Calculated properties

According to a mean-field microkinetic model on r²SCAN+rVV10//rev-vdW-DF2 (worse than guessing on published processes), molybdenum thermal ALD on the Mo(110) surface by alternating MoF$_{5}$ and HCOOH pulses (doses: 10 Pa for 2 s then 100 Pa for 10 s, with 5 s purges) (remark: this model missed its lab check; saturation is unsure, as dense layers rebuild the surface; no growth of Mo, with solid MoO2 favoured; that may be false, as this functional puts deposition too far uphill; may be a numerical spike; the outcome rests on a by-product's vapour pressure, which is very unsure; a gap in growth may be false, as a full layer can jam in the model) has a net Mo growth per cycle at 200 °C of 0.00 atoms/nm².